Mg39 O40 Pb1 (Fmmm, No. 69); the study of doping limits (r2SCAN, against HSE06's band edges); n-type doping limit below the conduction-band bottom: 4.28 eV
O12 P4 W1 (I-4, No. 82); the study of doping limits (r2SCAN, against HSE06's band edges); n-type doping limit below the conduction-band bottom: 0.62 eV
Cu2GeS3 (Cmc21); the study of doping limits (r2SCAN, against HSE06's band edges); n-type doping limit below the conduction-band bottom: 0.03 eV
WBSe3 (P-3m1); the study of doping limits (r2SCAN+rVV10, against HSE06's band edges); n-type doping limit below the conduction-band bottom: -0.85 eV; p-type doping limit above the valence-band top: -2.92 eV
C16 Ca6 O48 Os1 Sr1 Zn8 (R-3, No. 148); the study of doping limits (r2SCAN, against HSE06's band edges); n-type doping limit below the conduction-band bottom: 4.03 eV
As4 Cd1 In2 Sn1 (I-42m, No. 121); the study of doping limits (r2SCAN+rVV10, against HSE06's band edges); n-type doping limit below the conduction-band bottom: -0.55 eV; p-type doping limit above the valence-band top: 0.18 eV
Se2 Si1 (P2_1/c, No. 14); the study of doping limits (r2SCAN+rVV10, against HSE06's band edges); n-type doping limit below the conduction-band bottom: -0.35 eV
AgAl5S8 (Pmma); the study of doping limits (r2SCAN+rVV10, against HSE06's band edges); n-type doping limit below the conduction-band bottom: 0.77 eV; p-type doping limit above the valence-band top: 0.38 eV; lower doping limit: 0.38 eV
S1 Se2 Te3 W3 (Pnnm, No. 58); the study of doping limits (r2SCAN+rVV10, against HSE06's band edges); n-type doping limit below the conduction-band bottom: -0.96 eV
Be1 N3 Si1 Y1 (Cc, No. 9); the study of doping limits (r2SCAN, against HSE06's band edges); n-type doping limit below the conduction-band bottom: -0.78 eV
ordered GeTe0.5Se0.5 (R3m, No. 160); the study of doping limits (r2SCAN+rVV10, against HSE06's band edges); n-type doping limit below the conduction-band bottom: 0.33 eV; p-type doping limit above the valence-band top: -1.06 eV
ordered Hf0.5Zr0.5I4 (P2/c, No. 13); the study of doping limits (r2SCAN+rVV10, against HSE06's band edges); n-type doping limit below the conduction-band bottom: -0.67 eV